Simulation summary

With HSE06-D3(BJ)//r2SCAN+rVV10, we obtain for the reaction Mn(CNCH3)2* + 2 Cl* → Mn vacancy + MnCl2(CNCH3)2(g) at a top Mn atom (originally bonded to 5 Cl) on MnCl2(10-14) (1.58 nm² cell) (remark: not checked against measurements; a state may be metastable) a desorption energy of the etch product of 2.76 eV.
With rev-vdW-DF2//r2SCAN+rVV10, we obtain for the reaction Al(DME)* + 3 F* → Al vacancy + AlF3(DME)(g) (DME = 1,2-dimethoxyethane) at a top Al atom (originally bonded to 5 F) on α-AlF3(01-12) at its fivefold site (1.92 nm² cell) (remark: not checked against measurements) a desorption energy of the etch product of 5.53 eV.
Calculations on the reaction Zn(tfac)* + F* → Zn vacancy + ZnF(tfac)(g) (tfac = trifluoroacetylacetonate) at a top Zn atom (originally bonded to 5 F) on ZnF2(110) (1.65 nm² cell) with rev-vdW-DF2//r2SCAN+rVV10 (remark: not checked against measurements) yield a desorption energy of the etch product of 2.99 eV.
Calculations on the reaction Al(CF3COO)* + 2 F* → Al vacancy + AlF2(CF3COO)(g) at a top Al atom (originally bonded to 3 F and 3 O) on fluorinated α-Al2O3(0001), with 10.2 F per nm² (in a rebuilt form of the surface, 1.37 nm² cell) with ωB97M-V//r2SCAN+rVV10 (remark: not checked against measurements; the surface has many rebuilt forms, and lower ones may exist) yield a desorption energy of the etch product of 5.46 eV.
With rev-vdW-DF2//r2SCAN+rVV10, we obtain for the reaction Mg(tfac)* + F* → Mg vacancy + MgF(tfac)(g) (tfac = trifluoroacetylacetonate) at a top Mg atom (originally bonded to 5 F) on MgF2(110) (1.58 nm² cell) (remark: not checked against measurements) a desorption energy of the etch product of 5.04 eV.
Calculations on the reaction Pd(Me2amd)* + Cl* → Pd vacancy + PdCl(Me2amd)(g) (Me2amd = N,N'-dimethylacetamidinate) at a top Pd atom (originally bonded to 4 Cl) on α-PdCl2(110) surface (1.55 nm² cell) with r2SCAN+rVV10 (remark: not checked against measurements) yield a desorption energy of the etch product of 4.32 eV.
With RPBE//r2SCAN+rVV10, we obtain for the reaction ZrH2* + 2 F* → ZrH2F2(g) at the added Zr atom (originally bonded to 6 F) on β-ZrF4(100) with one added ZrF4 unit (1.54 nm² cell) (remark: not checked against measurements) a desorption energy of the etch product of 0.02 eV.
Calculations on the reaction Zr(OiPr)3* + F* → ZrF(OiPr)3(g) at the added Zr atom (originally bonded to 6 F) on β-ZrF4(100) with one added ZrF4 unit (1.54 nm² cell) with rev-vdW-DF2//r2SCAN+rVV10 (remark: not checked against measurements) yield a desorption energy of the etch product of 2.09 eV.
With RPBE//r2SCAN+rVV10, we obtain for the reaction CaH2* → Ca vacancy + CaH2(g) at a top Ca atom (originally bonded to 7 F) on CaF2(111) (1.52 nm² cell) (remark: not checked against measurements) a desorption energy of the etch product of 4.60 eV.
Calculations on the reaction ZrH2* + 2 F* → Zr vacancy + ZrH2F2(g) at a top Zr atom (originally bonded to 6 F; already out on the surface, 6.4 Å from its lattice site) on fluorinated monoclinic ZrO2(-111), with 18.0 F per nm² (in a rebuilt form of the surface, 1.33 nm² cell) with RPBE//r2SCAN+rVV10 (remark: not checked against measurements; includes a rearrangement of the surface; the surface has many rebuilt forms, and lower ones may exist; the surface is metastable, as it has a lower form) yield a desorption energy of the etch product of 0.36 eV.
Calculations on the reaction Sc(NH3)* + 3 F* → Sc vacancy + ScF3(NH3)(g) at a top Sc atom (originally bonded to 6 F) on ScF3(100) (6-fold coordinated site) (1.62 nm² cell) with r2SCAN+rVV10 (remark: not checked against measurements; a state may be metastable; includes a rearrangement of the surface; the vacancy's form may be peculiar to r2SCAN+rVV10) yield a desorption energy of the etch product of 4.39 eV.
With HSE06-D3(BJ)//r2SCAN+rVV10, we obtain for the reaction CoI* + Cl* → CoClI(g) at the added Co atom (originally bonded to 4 Cl) on (10-14) CoCl2 with one additional CoCl2 unit (1.49 nm² cell) (remark: not checked against measurements) a desorption energy of the etch product of 1.41 eV.
Calculations on the reaction Zn(acnac)2* → Zn vacancy + Zn(acnac)2(g) (acnac = 4-iminopent-2-en-2-olate) at a top Zn atom (originally bonded to 4 F and 1 O) on F-terminated wurtzite ZnO(10-10) with 11.9 F/nm² (1.34 nm² cell) with HSE06-D3(BJ)//r2SCAN+rVV10 (remark: not checked against measurements; the surface is metastable, as it has a lower form) yield a desorption energy of the etch product of 2.91 eV.
With rev-vdW-DF2//r2SCAN+rVV10, we obtain for the reaction Ga(HCOO)3* → Ga vacancy + Ga(HCOO)3(g) at a top Ga atom (originally bonded to 5 F) on amorphous GaF3 (1.39 nm² cell) (remark: not checked against measurements; one site of one small amorphous model) a desorption energy of the etch product of 2.37 eV.
With HSE06-D3(BJ)//r2SCAN+rVV10, we obtain for the reaction La(tfac)* + 2 F* → La vacancy + LaF2(tfac)(g) (tfac = trifluoroacetylacetonate) at a top La atom (originally bonded to 9 F) on LaF3(0001) (1.33 nm² cell) (remark: not checked against measurements) a desorption energy of the etch product of 5.64 eV.
With r2SCAN+rVV10, we obtain for the reaction BaCl2* → Ba vacancy + BaCl2(g) at a top Ba atom (originally bonded to 7 F) on BaF2(111) (1.48 nm² cell) (remark: not checked against measurements) a desorption energy of the etch product of 5.98 eV.
With ωB97M-V//r2SCAN+rVV10, we obtain for the reaction Hf(OH)* + 3 F* → Hf vacancy + HfF3(OH)(g) at a top Hf atom (originally bonded to 6 F) on HfF4(100) (1.52 nm² cell) (remark: not checked against measurements) a desorption energy of the etch product of 3.96 eV.
Calculations on the reaction Sn(CH3COO)3* + F* → Sn vacancy + SnF(CH3COO)3(g) at a top Sn atom (originally bonded to 6 F) on SnF4(001) (1.65 nm² cell) with rev-vdW-DF2//r2SCAN+rVV10 (remark: not checked against measurements) yield a desorption energy of the etch product of 2.95 eV.
With RPBE//r2SCAN+rVV10, we obtain for the reaction Sr(en)* + 2 F* → Sr vacancy + SrF2(en)(g) (en = ethylenediamine) at a top Sr atom (originally bonded to 7 F) on SrF2(111) (1.29 nm² cell) (remark: not checked against measurements) a desorption energy of the etch product of 4.16 eV.
Calculations on the reaction Sn(TMEDA)* + 4 F* → Sn vacancy + SnF4(TMEDA)(g) (TMEDA = tetramethylethylenediamine) at a top Sn atom (originally bonded to 5 O and 1 F) on fluorinated rutile SnO2(110) surface with F coverage of 9.3 nm⁻² (1.29 nm² cell) with HSE06-D3(BJ)//r2SCAN+rVV10 (remark: not checked against measurements; a state may be metastable; its electronic state is in doubt; sensitive to the slab's thickness) yield a desorption energy of the etch product of 3.22 eV.
With rev-vdW-DF2//r2SCAN+rVV10, we obtain for the reaction Cu(acnac)* → Cu vacancy + Cu(acnac)(g) (acnac = 4-iminopent-2-en-2-olate) at a top Cu atom (originally bonded to 3 Cl) on CuCl(110) (1.60 nm² cell) (remark: not checked against measurements; the whole slab distorted, so it may not be the real surface) a desorption energy of the etch product of 2.15 eV.